HfSe4Zr [P-3m1, No. 164], (0001) biaxial strain, ε = +1.5% by PBE+D3(BJ) => lattice parameter along the a axis 3.784 Å, length of lattice vector c 12.04 Å, density 6.514 g/cm³, average nearest-neighbor distance 2.688 Å, shortest Zr–neighbor distance in the first coordination shell 2.695 Å, d_max from Zr to its first coordination shell 2.695 Å
Bi2In2Ni3 [C2/m, No. 12] by r2SCAN => lattice parameter along the a axis 12.78 Å, length of lattice vector b 4.133 Å, length of lattice vector c 5.469 Å, density 9.985 g/cm³, average nearest-neighbor distance 2.619 Å, β (conventional cell) 108.5 °
GaB5P3As3 [P3m1], +1.5% uniaxial strain along [0001] by PBEsol => lattice parameter along the a axis 3.338 Å, length of lattice vector c 17.25 Å, density 4.403 g/cm³, average nearest-neighbor distance 2.047 Å, shortest Ga–neighbor distance in the first coordination shell 2.319 Å, d_max from Ga to its first coordination shell 2.444 Å
Al2CoRu [P4/mmm, No. 123], +3% [001] uniaxial strain by PBEsol => lattice parameter along the a axis 2.887 Å, length of lattice vector c 5.967 Å, density 7.145 g/cm³, average nearest-neighbor distance 2.512 Å, shortest Ru–neighbor distance in the first coordination shell 2.562 Å, d_max from Ru to its first coordination shell 2.562 Å
PtNiGeSi [Pmn21], +0.8% uniaxial strain along [001] by PBEsol => lattice parameter along the a axis 3.484 Å, length of lattice vector b 5.502 Å, length of lattice vector c 5.895 Å, density 10.42 g/cm³, average nearest-neighbor distance 2.401 Å, shortest Ge–neighbor distance in the first coordination shell 2.428 Å
Ge2SeSnTe2 [Imm2, No. 44] by PBE => lattice parameter along the a axis 4.217 Å, length of lattice vector b 6.083 Å, length of lattice vector c 13.27 Å, density 5.835 g/cm³, average nearest-neighbor distance 2.830 Å, shortest Ge–neighbor distance in the first coordination shell 2.820 Å
AlInO3 [R3, No. 146], (0001) biaxial strain, ε = +1.5% by PBEsol => lattice parameter along the a axis 5.333 Å, length of lattice vector c 13.51 Å, density 5.682 g/cm³, average nearest-neighbor distance 1.974 Å, shortest O–neighbor distance in the first coordination shell 1.925 Å, d_max from O to its first coordination shell 2.196 Å
EuHfO6SrZr [F-43m, No. 216] by PBE => lattice parameter along the a axis 8.305 Å, density 7.018 g/cm³, average nearest-neighbor distance 2.243 Å
BN2Sb [R3m, No. 160], (0001) biaxial strain, ε = -0.8% by PBEsol => lattice parameter along the a axis 2.862 Å, length of lattice vector c 17.56 Å, density 6.424 g/cm³, average nearest-neighbor distance 1.724 Å, shortest B–neighbor distance in the first coordination shell 1.535 Å, d_max from B to its first coordination shell 1.698 Å
CdTe4Zn3 [P3m1, No. 156], +0.5% [0001] uniaxial strain by PBE => lattice parameter along the a axis 4.416 Å, length of lattice vector c 14.68 Å, density 5.484 g/cm³, average nearest-neighbor distance 2.698 Å, shortest Cd–neighbor distance in the first coordination shell 2.799 Å, d_max from Cd to its first coordination shell 2.845 Å
Al2NiRu [P4mm, No. 99], +1.5% [001] uniaxial strain by PBE => lattice parameter along the a axis 2.986 Å, length of lattice vector c 17.46 Å, density 6.837 g/cm³, average nearest-neighbor distance 2.548 Å, shortest Ru–neighbor distance in the first coordination shell 2.544 Å, d_max from Ru to its first coordination shell 3.094 Å
CO8Si2Sn [C2, No. 5], (010) biaxial strain, ε = +1.5% by PBE => lattice parameter along the a axis 6.667 Å, length of lattice vector b 6.480 Å, length of lattice vector c 7.235 Å, density 3.346 g/cm³, average nearest-neighbor distance 1.567 Å, shortest Sn–neighbor distance in the first coordination shell 1.963 Å
IIn4SSe2 [Cm, No. 8], under 4 GPa pressure by rev-vdW-DF2 => lattice parameter along the a axis 10.71 Å, length of lattice vector b 7.031 Å, length of lattice vector c 7.748 Å, density 6.284 g/cm³, average nearest-neighbor distance 2.801 Å, shortest Se–neighbor distance in the first coordination shell 2.673 Å
C4Si3Sn [P-43m, No. 215], -0.5% [111] uniaxial strain by PBEsol => lattice parameter along the a axis 4.518 Å, density 4.521 g/cm³, average nearest-neighbor distance 1.933 Å, shortest Sn–neighbor distance in the first coordination shell 2.099 Å, d_max from Sn to its first coordination shell 2.102 Å, average transverse strain 0.068 %
AuCs6CuO2 [P-6m2, No. 187], (0001) biaxial strain, ε = +1% by PBEsol => lattice parameter along the a axis 7.810 Å, density 4.930 g/cm³, average nearest-neighbor distance 2.992 Å, shortest Cs–neighbor distance in the first coordination shell 2.763 Å, d_max from Cs to its first coordination shell 2.763 Å
AgLiO6Ta2 [R32, No. 155], (0001) biaxial strain, ε = +3% by PBEsol => lattice parameter along the a axis 5.510 Å, length of lattice vector c 13.44 Å, density 8.078 g/cm³, average nearest-neighbor distance 2.058 Å, shortest Ag–neighbor distance in the first coordination shell 2.366 Å, d_max from Ag to its first coordination shell 2.366 Å